DFT results

Formula	Symmetry	System	Functional	Result
PbCuTe2	P4/mmm, #123	-	PET-OMat-S (machine-learned potential)	ΔH_f 0.06 eV/atom
Au5Ag6In3	P3m1, #156	-1.5% biaxial strain in the (0001) plane	PBEsol	lattice parameter a 2.946 Å; c lattice constant 33.05 Å; crystallographic density D_x 13.21 g/cc; average distance from each atom to its closest neighbor 2.882 Å; smallest first-neighbour distance of silver 2.845 Å; distance from Ag to its farthest first-shell neighbor 2.988 Å